Compound; Symmetry; Functional; Electrons per atom (filled shells, Hf 5d); Band centre from the Fermi level (filled shells, Hf 5d) [eV]; Electrons per atom (filled shells, Rh 4d); Band centre from the Fermi level (filled shells, Rh 4d) [eV]; Electrons per atom (filled shells, Zn 3d); Band centre from the Fermi level (filled shells, Zn 3d) [eV]
Hf1 Rh1 Zn2; Pmmn; DFT-r2SCAN; 3.5; -2.65; 8.5; -2.78; 9.9; -7.57